Computed values

Within optB88-vdW//rev-vdW-DF2, SiI2 adsorption on Ni-terminated δ-Ni2Si(100), axes ordered b < a < c (remark: the same calculation in rev-vdW-DF2 missed its lab check; a bond is so stretched that an adsorbate may be little more than its pieces) is found to have an adsorption energy (negative if bound) of -3.49 eV and a formation energy (against HI(g), SiH4(g) and H2(g)) of -3.62 eV. HfCl4 on Ge(110) whose top Ge atoms each carry one H (undissociated, 0.74 molecules/nm²) was studied in ωB97M-V//r²SCAN+rVV10 (remark: not checked against measurements), where its adsorption energy (negative if bound) equals -0.46 eV.